compound; system; theory; P Bader charge q (ground state) [e]; Bader charge difference Δq of P (defective minus pristine crystal) [e]
InP; substitutional N on the P site complexed with an In monovacancy, charge -3, atom: P with 3 In at 2.52 to 2.53 Å, 2.2 Å from the defect; r²SCAN; -0.66; 0.16